Computed values

DFT-PBEsol predicts that rock-salt GaN co-doped with 8.33 at.% Be and 8.33 at.% Zr (cation basis) (stress-free, one quasi-random Ga40Be4Zr4N48 cell) (remark: the same calculation in r2SCAN+rVV10 missed its lab check) has an energy relative to the wurtzite phase of 668.9 meV per formula unit.
PBEsol on HSE06 geometries gives N on O's site next to Zr on Si's site in alpha-quartz SiO2 (P3221) (charge +2, spin 1/2, about C1 symmetry, nucleus: Zr with 6 O at 1.87 to 2.89 Å and 1 N at 2.17 Å, part of the defect, 2.17 Å from the atom with the most spin) (remark: the isotropic part lacks core polarization) an axial ⁹¹Zr hyperfine coupling b (A∥ = a + 2b) of -2.13 MHz.